Simulation summary

When Mn₃Nb₂V (P4/mmm) (+1% isotropic strain within the (110) plane) is calculated with HSE06, the density of states within about 0.2 eV of the Fermi level is 0.224 states/eV per atom, the energy relative to the unstrained cell is 3.678 meV/atom and the mean in-plane stress, positive in tension is 4.425 GPa.
We ran r2SCAN on Ge₂O₈TiZr (C222) and found that its lattice constant a is 5.315 Å, its lattice constant b is 9.903 Å, its lattice constant c is 5.323 Å, its density is 4.888 g/cm³ and its mean distance to the nearest neighbour is 1.910 Å.
When YSO (Cmce) is calculated with SevenNet-l3i5 (machine-learned potential), the bulk modulus is 95 GPa.
We ran rVV10 on SSb (P3̄m1) ([112̄0], [0001] shear strain component = +0.75%) and found that its energy relative to the unstrained cell is 0.082 meV/atom and its shear stress is 0.163 GPa.
When Hg₆S₂SeTe₃ (P1) is calculated with Stillinger-Weber (force field), the transverse speed of sound in a polycrystal is 1.449 km/s and the elastic Debye temperature is 156.7 K.
When Br₆CdInV (P312) is calculated with SevenNet-l3i5 (machine-learned potential) (remark: without LO-TO splitting), the top optical phonon is 205 cm⁻¹.
When AlGa3S4F4 (P3m1) is calculated with PET-MAD-S 1.6+D3(BJ) (machine-learned potential), the lowest optical phonon at the zone centre (negative if imaginary) is 70.80 cm⁻¹.
We ran LDA on 1T-hafnium diselenide (-1.6% uniaxial deformation along [11̄00]) and found that its lowest optical phonon at the zone centre (negative if imaginary) is 104.3 cm⁻¹.
We ran PET-OMat-S (machine-learned potential) on WMn2Pt (P4/mmm) (+1.6% uniaxial strain along [110]) and found that its volume is 13.8 Å³ per atom.
We ran HSE06 on LaPt₃Zn₂ (P6/mmm) and found that its calculated band gap is 0.00 eV.
When Mo6GaSi (Pm-3) is calculated with PET-MAD-S 1.6 (machine-learned potential), the volume is 14.9 Å³ per atom.
When unstrained GaP (F-43m) is measured, the static permittivity is 10.75 (low temperature). We ran r2SCAN+D3(BJ)-ATM on wurtzite gallium(III) phosphide (P6₃mc) (+0.75% isotropic strain within the (101̄0) plane) and found that its static permittivity is 11.1.
When Ag₂BrH₆IN₂ (Pm) is calculated with TM, the hole mass (harmonic mean over directions) is 1.813 m_e and the energy of mixing from AgH3NBr and AgH3NI in the P21/m structure is 4.051 meV/atom.
We ran LDA on LiNiSiY (F4̄3m) (using the LiYPdSi cell parameters) and found that its calculated smallest direct gap is 0.955 eV.
We ran r2SCAN-L on ClHIn (I4/mmm) (at a pressure of 2 GPa) and found that its volume is 21.5 Å³ per atom.
When KSnAs (R3m) is calculated with LDA, the hole mass (harmonic mean over directions) is 0.279 m_e.
We ran HISS on AuC₂Hf₄Si (P6̄m2) (using the Ta₄AuSiC₂ cell parameters) and found that its density of states within about 0.2 eV of the Fermi level is 0.321 states/eV per atom.
When CsMnNaTe₂ (I4̄m2) is calculated with PET-OMat-S (machine-learned potential), the volume is 36.5 Å³ per atom.
We ran rSCAN on IPbTeTl (R3m) and found that its mean electron mass is 0.57 electron masses.
We ran DD-r2SCANH on Al₂CaSe₆Zn₂ (P1) and found that its calculated band gap is 3.49 eV.
When MoS₃SeW (P3m1) (+3.6% axial strain along [0001] at fixed cross-section) is calculated with GFN1-xTB (tight binding) (remark: doubtful: it relaxed to a cell whose proportions differ from the given one's by over 8%), the energy relative to the unstrained cell is 5.053 meV/atom and the uniaxial stress, positive in tension is 2.248 GPa.
We ran HSEsol on Be₃PbSSe₂Te (Cm) and found that its calculated smallest direct gap is 2.557 eV.
When K5CuSbAs (R3m) is calculated with PBEsol (remark: doubtful), the hole mass (harmonic mean over directions) is 1.139 m_e.
We ran r2SCAN on In2AlBP4 (Amm2) and found that its energy of formation is -0.24 eV per atom.